{"formula": "Si0.5Ge0.5(100) with OH on each dimer's Si and H on its Ge, on alternate sides of the row", "case": "full inhibitor layer of butanethiol (bound by BuSH → C4H9S* + H*, opening a bond of the surface), A = 1.22 nm², θ = 1.6 molecules nm⁻²", "xc": "r2SCAN+rVV10", "remark": "one more molecule would fit; this layer may not form", "mean S-Si bond length to the surface [angstrom]": 2.13, "average Bader partial charge of the largest surface-bound fragment of a molecule [e]": -0.69, "Δμ per cell vs. the uninhibited surface (positive for positive end outward) [e Å]": 0.16}